First-principles data

We ran DFT-r2SCAN on Co4 Ga5 Pt1 [#123] and found that its plasma frequency is 4.26 eV, its RMS Fermi velocity is 5.14 ×10⁵ m/s, its resistivity–mean free path product (ρλ) is 14.6 ×10⁻¹⁶ Ω m², its smallest principal plasma frequency is 2.41 eV, its maximum plasma energy ħω_p is 4.94 eV and its resistivity–mean free path product along the best axis is 10.7 ×10⁻¹⁶ Ω m². When Ga1 In6 Zn1 [#38] is calculated with DFT-r2SCAN, the plasma frequency is 9.00 eV, the RMS Fermi velocity is 13.2 ×10⁵ m/s, the resistivity–mean free path product (ρλ) is 8.37 ×10⁻¹⁶ Ω m², the smallest principal plasma frequency is 8.87 eV, the maximum plasma energy ħω_p is 9.17 eV and the resistivity–mean free path product along the best axis is 7.87 ×10⁻¹⁶ Ω m². We ran DFT-r2SCAN on Sc1 Zr2 [#63] and found that its plasma frequency is 2.99 eV, its RMS Fermi velocity is 2.82 ×10⁵ m/s, its resistivity–mean free path product (ρλ) is 17.3 ×10⁻¹⁶ Ω m², its smallest principal plasma frequency is 2.47 eV, its maximum plasma energy ħω_p is 3.51 eV and its resistivity–mean free path product along the best axis is 13.2 ×10⁻¹⁶ Ω m². We ran DFT-r2SCAN on O12 Sr3 Ta4 [#204] and found that its plasma frequency is 3.80 eV, its RMS Fermi velocity is 6.33 ×10⁵ m/s and its resistivity–mean free path product (ρλ) is 21.7 ×10⁻¹⁶ Ω m². We ran DFT-r2SCAN on Y4NiIr2 [R-3m] and found that its plasma frequency is 4.12 eV, its RMS Fermi velocity is 5.54 ×10⁵ m/s, its resistivity–mean free path product (ρλ) is 16.6 ×10⁻¹⁶ Ω m², its smallest principal plasma frequency is 3.94 eV, its maximum plasma energy ħω_p is 4.20 eV and its resistivity–mean free path product along the best axis is 16.2 ×10⁻¹⁶ Ω m². When dimolybdenum nitride [#194] is calculated with DFT-r2SCAN, the plasma frequency is 5.09 eV, the RMS Fermi velocity is 3.81 ×10⁵ m/s, the resistivity–mean free path product (ρλ) is 7.89 ×10⁻¹⁶ Ω m², the smallest principal plasma frequency is 4.95 eV, the maximum plasma energy ħω_p is 5.16 eV and the resistivity–mean free path product along the best axis is 7.84 ×10⁻¹⁶ Ω m². When Ag3 Ba3 In1 [#63] is calculated with DFT-r2SCAN, the plasma frequency is 2.23 eV, the RMS Fermi velocity is 2.99 ×10⁵ m/s, the resistivity–mean free path product (ρλ) is 32.1 ×10⁻¹⁶ Ω m², the smallest principal plasma frequency is 1.72 eV, the maximum plasma energy ħω_p is 2.74 eV and the resistivity–mean free path product along the best axis is 22.2 ×10⁻¹⁶ Ω m². We ran DFT-r2SCAN on LaPdGaAl2 [Imm2] and found that its plasma frequency is 4.64 eV, its RMS Fermi velocity is 6.15 ×10⁵ m/s, its resistivity–mean free path product (ρλ) is 14.5 ×10⁻¹⁶ Ω m², its smallest principal plasma frequency is 4.31 eV, its maximum plasma energy ħω_p is 4.85 eV and its resistivity–mean free path product along the best axis is 13.3 ×10⁻¹⁶ Ω m². When BaLaZn2Ge2 [P-3m1] is calculated with DFT-r2SCAN, the plasma frequency is 2.28 eV, the RMS Fermi velocity is 2.99 ×10⁵ m/s, the resistivity–mean free path product (ρλ) is 31.0 ×10⁻¹⁶ Ω m², the smallest principal plasma frequency is 0.92 eV, the maximum plasma energy ħω_p is 2.72 eV and the resistivity–mean free path product along the best axis is 22.6 ×10⁻¹⁶ Ω m². We ran DFT-r2SCAN on C4 Nb1 Sc1 Ta2 [#10] and found that its plasma frequency is 5.43 eV, its RMS Fermi velocity is 6.74 ×10⁵ m/s, its resistivity–mean free path product (ρλ) is 11.8 ×10⁻¹⁶ Ω m², its smallest principal plasma frequency is 5.10 eV, its maximum plasma energy ħω_p is 5.76 eV and its resistivity–mean free path product along the best axis is 10.6 ×10⁻¹⁶ Ω m². We ran DFT-r2SCAN on Ag2 Al1 Cu1 Y4 [#166] and found that its plasma frequency is 3.49 eV, its RMS Fermi velocity is 3.89 ×10⁵ m/s, its resistivity–mean free path product (ρλ) is 17.1 ×10⁻¹⁶ Ω m², its smallest principal plasma frequency is 3.47 eV, its maximum plasma energy ħω_p is 3.53 eV and its resistivity–mean free path product along the best axis is 17.1 ×10⁻¹⁶ Ω m². We ran DFT-r2SCAN on La4Mg5 [I4/mmm] and found that its plasma frequency is 2.63 eV, its RMS Fermi velocity is 3.43 ×10⁵ m/s, its resistivity–mean free path product (ρλ) is 26.1 ×10⁻¹⁶ Ω m², its smallest principal plasma frequency is 1.99 eV, its maximum plasma energy ħω_p is 2.89 eV and its resistivity–mean free path product along the best axis is 21.7 ×10⁻¹⁶ Ω m².